Simulation summary

| crystal | space group | method | result |
|---|---|---|---|
| Y5GeSe5 | C2/m | r2SCAN+rVV10 | resistivity times mean free path along worst axis 47.5 ×10⁻¹⁶ Ω m² |
| Al3PdLa2 | P63/mmc | DFT-r2SCAN | resistivity times mean free path along worst axis 23.8 ×10⁻¹⁶ Ω m² |
| Ga8FeY2 | P4/mmm | DFT-r2SCAN | resistivity times mean free path along worst axis 23.1 ×10⁻¹⁶ Ω m² |
| La2Ni3CuSb4 | P-4m2 | DFT-r2SCAN | resistivity times mean free path along worst axis 35.9 ×10⁻¹⁶ Ω m² |
| Ga2FeTi8 | Immm | DFT-r2SCAN | resistivity times mean free path along worst axis 59.1 ×10⁻¹⁶ Ω m² |
| ScHf2Al2 | P4/mbm | DFT-r2SCAN | resistivity times mean free path along worst axis 24.0 ×10⁻¹⁶ Ω m²; spin polarisation of current 12 % |
| Ru2FeLa2 | Immm | DFT-r2SCAN | resistivity times mean free path along worst axis 23.4 ×10⁻¹⁶ Ω m² |
| V2LiSe4 | C2/m | DFT-r2SCAN | resistivity times mean free path along worst axis 243 ×10⁻¹⁶ Ω m²; spin polarisation of current 60 % |
| In3PdRh2 | P-3m1 | DFT-r2SCAN | resistivity times mean free path along worst axis 20.1 ×10⁻¹⁶ Ω m² |
| Y2Pd4Pt2B | I4/mmm | DFT-r2SCAN | resistivity times mean free path along worst axis 27.0 ×10⁻¹⁶ Ω m² |
| AlFe4Ti3 | P4/mmm | DFT-r2SCAN | resistivity times mean free path along worst axis 26.4 ×10⁻¹⁶ Ω m² |
| MnCo4Zn | C2/m | DFT-r2SCAN | resistivity times mean free path along worst axis 12.0 ×10⁻¹⁶ Ω m²; spin polarisation of current 82 % |